Task: estimate the ωB97M-V//ωB97X-D3(BJ) result for the gas-phase dissociative ionization e⁻ + ZnH(OMe) → ZnH + OCH3⁺ (rearranged) + 2 e⁻ (remark: not checked against measurements).
Answer: 0 K thermochemical threshold energy 10.82 eV

Task: estimate the r²SCAN ΔSCF result for a complex of a substitutional Al impurity and an interstitial H atom (Al_C–H_i) in cubic diamond (carbon) (charge 0, atom: C with 1 H at 1.10 Å, 3 C at 1.52 to 1.54 Å and 1 Al at 2.01 Å, 1.1 Å from the defect) (remark: such values missed their lab check).
Answer: initial-state term of ΔEB(C 1s) (defective minus perfect crystal) -0.09 eV and final-state contribution to the C 1s core-level shift relative to the perfect crystal -0.04 eV

Q: What does PBEsol on rescaled r²SCAN geometries give for a freestanding 0.4-nm-thick (100)-oriented thin film of cubic aluminum (Fm-3m) (2-atomic-layer-thick film) (remark: not checked against measurements)?
A: The energy ΔE above the bulk crystalline phase (T = 0 K) is 0.580 eV atom⁻¹ and the excess energy per unit nominal surface area at 0 K is 1.15 J/m².

Q: What does DD-RSH-CAM give for Be on Al's site in InAl7N8 (Cm) (an ordered alloy, on the 4b site with 4 N neighbours at a mean 1.89 Å) (remark: a lower state may be missing; a further charge may be stable; this method missed its lab check)?
A: The highest stable charge q is 1 e and the q_min (lowest stable charge state) is -1 e.